DFT results

crystal  symmetry  system  method  remark  result
SrYMgTaO6  P21  (10-1) surface  r2SCAN  -  specific surface energy 1.43 J m⁻²
SrLuCuS₃  Cmcm, No. 63  (001)-oriented surface  r2SCAN  -  specific surface energy 0.74 J m⁻²
K2TlIn9Ga6O24  C2/m  -  r2SCAN, with faces that a learned potential relaxed and DFT didn't  -  E_form of a 5 nm particle from MLFF-relaxed slabs not re-relaxed in DFT -1.794 eV/atom
GdAl  Pbcm  -  r2SCAN  the magnetic order is undecided  net spin moment 3.83 μB per atom
Ba4TiBi4  C2/c  (100) surface  r2SCAN+rVV10  -  specific surface energy 0.39 J m⁻²
Mn₂Ti₃SnO₁₂  C2/m, No. 12  -  r2SCAN+U  -  V/N 10.7 Å3/atom
LiNiAu₆  Fm-3m, No. 225  (111)-oriented surface  r2SCAN  on the NiAu3 side of (111), next to Au and Ni  energy barrier for H₂ dissociation from the molecularly adsorbed state (r²SCAN) 0.32 eV; r2SCAN saddle-point energy for H₂ dissociation -0.12 eV; E_ads(dissociated H₂, adjacent fragments, r2SCAN) -0.32 eV
ZnIn₂As₂Te  P3m1, No. 156  -  HSE06  -  calculated E_g^dir 0.77 eV; calculated fundamental gap including spin–orbit effects 0.60 eV